Simulation summary

## monoclinic Co2AgNaO4(010) surface [C2/m], t_film = 4.3 Å
GGA-PBE results
work function: 3.93 eV

## orthorhombic Ta2O5 [Cmmm], Ge on the Ta site (Ge_Ta), 1-in-12 doping, with +0.8% equibiaxial strain parallel to (001)
r²SCAN results
substitution energy: 7.23 eV

## monoclinic W2Ti(100) surface [C2/m], t_film = 15.7 Å
GGA-PBE results
density of states within about 0.2 eV of the Fermi level: 1.098 states/eV per atom

## B1 NaBr
PBE+D3(BJ) results
mean electronic relative permittivity: 2.841
long-wavelength refractive index (mean over directions): 1.685
birefringence (extraordinary less ordinary index): 0.000
experiment: electronic permittivity 2.62 (NaCl type), refractive index 1.641 (NaCl type, at 589 nm, 291 K)

## cubic NiKCsF6 [F-43m], neutral K-site vacancy (V_K), supercell of 36 atoms
GGA-PBEsol results
net spin moment of the cell: 1.002 μB
largest spin moment on one atom: 0.128 μB

## V4GaS8 [F-43m], (001) surface, 14.4 Å film
GGA-PBEsol results
mean distance to the nearest neighbour: 2.268 Å
distance between the film's outermost nuclei: 12.26 Å
shortest distance between two atoms: 2.198 Å

## trigonal Al2GaSb3 [P3m1], Si on the Ga site (Si_Ga) (site 1 of 2), site fraction 1/6
revTPSS results
calculated widest gap near the Fermi level: 0.215 eV
calculated gap between filled and empty levels: 0.000 eV

## MgCd3SSeTe2 [Pmm2]
LAK results
mean electron mass: 0.17 electron masses

## cubic Ag3Pt(111) surface [Pm-3m], t_film = 9.3 Å
GGA-PBEsol results
density of states within about 0.2 eV of the Fermi level: 0.280 states/eV per atom

## CuPt-ordered In0.5Ga0.5P [R3m], Zn on the Ga site (Zn_Ga), dopant: Zn, 14.3%
GGA-PBE results
lattice constant a: 4.036 Å
lattice constant c: 20.00 Å
mean distance from the doped site to its 4 nearest neighbours: 2.424 Å
change in volume per atom: -0.466 %

## cubic InSi26C27 [F-43m]
GGA-PBEsol results
lattice constant a: 13.15 Å

## trigonal NiCoTe4 [P-3m1]
GGA-PBE results
remark: doubtful
energy of formation: -0.22 eV per atom

## LiAl [I41/amd], neutral Al vacancy, under -0.75% of biaxial strain in the (001) plane, 32-atom cell
AM05 results
remark: doubtful: the k-mesh, or the interpolation on it, may be too coarse
density of states within about 0.4 eV of the Fermi level: 0.192 states/eV per atom

## cubic ordered Ta0.5Nb0.5Tc [Fm-3m]
GGA-PBEsol results
remark: doubtful: it includes the strain energy of another functional's geometry
energy of formation: -0.43 eV per atom

## TiMoN2 [P-6m2]
SevenNet-l3i5 (machine-learned potential) results
bulk modulus: 272 GPa

## zinc-blende GaAs [F-43m], neutral Ga vacancy, 32-atom cell
DFT-LDA results
remark: doubtful: the moment doesn't fit the electron count, so bands are partly filled on this k-mesh
net spin moment of the cell: 1.616 μB
largest spin moment on one atom: 0.189 μB

## wurtzite InN [P63mc], (10-10) surface, 9.2 Å film
SevenNet-l3i5+D3(BJ) (machine-learned potential) results
surface energy: 1.45 J/m²

## fluorite-type NiSi2(111) surface, t_film = 15.7 Å
GGA-PBE results
work function: 4.60 eV
experiment: NiSi2 (Fm-3m): work function 5.03 eV

## trigonal ZnSnPbSe3 [P3m1], neutral Zn-site vacancy (V_Zn), supercell of 24 atoms
RPBE results
density of states within about 0.4 eV of the Fermi level: 0.181 states/eV per atom

## Si2N2O [Cmc21], (010) surface, 8.3 Å film
PBE0@PBE results
calculated band gap: 5.11 eV

## CuAu-I Ga0.5Al0.5As, neutral native Al interstitial (Al_i), relative to the pure elements, supercell of 32 atoms
PBE+D3(BJ) results
remark: doubtful: it includes the strain energy of another functional's geometry
defect formation energy: 2.75 eV

## orthorhombic ZnMg3S3Te [Amm2]
GGA-PBE results
volume: 24.7 Å³ per atom

## orthorhombic BaPd2SbBi(010) surface [Pmm2], t_film = 12.2 Å
GGA-PBEsol results
remark: doubtful: it includes the strain energy of another functional's geometry
surface energy: 0.81 J/m²

## rhombohedral Al4NiIr2Ru [R-3m]
DFT-LDA results
energy of formation: -0.85 eV per atom

## monoclinic Ga6AsSb5 [Cm]
GGA-PBE results
volume: 28.9 Å³ per atom

## rhombohedral ordered HgS0.6Se0.4(11-20) surface [R3m], t_film = 8.5 Å
GGA-PBEsol results
ionization potential: 5.46 eV

## trigonal Zn5HgS3Se3 [P3m1], Cu on the Zn site (Cu_Zn) (site 1 of 5), site fraction 1/15
DFT-LDA results
remark: doubtful: it includes the strain energy of another functional's geometry
substitution energy: 1.55 eV

## Al4GeO8 [C2/m]
GGA-PBE results
lattice constant a: 11.84 Å
lattice constant b: 2.946 Å
lattice constant c: 9.235 Å
density: 3.859 g/cm³
mean distance to the nearest neighbour: 1.813 Å
β of the conventional cell: 124.5 °
experiment: Al4GeO8 (phase not stated): density 3.63 g/cm³

## KLaSiS4 [P21/m], Cl substituting for S (site 3 of 3), 12.5% Cl
DFT-LDA results
remark: doubtful: the moment doesn't fit the electron count, so bands are partly filled on this k-mesh
calculated widest gap near the Fermi level: 1.206 eV
calculated gap between filled and empty levels: 0.000 eV

## Cs2PtCl3I3 [R3m]
GGA-PBE results
energy of formation: -1.12 eV per atom

## SnGeSb2Te5 [Cm], (010) surface, 12.2 Å film
GGA-PBEsol results
calculated smallest direct gap: 0.530 eV

## tetragonal PbMgO2(100) surface [P4/nmm], t_film = 9.6 Å
PET-OMAD-S+D3(BJ) (machine-learned potential) results
surface energy: 1.14 J/m²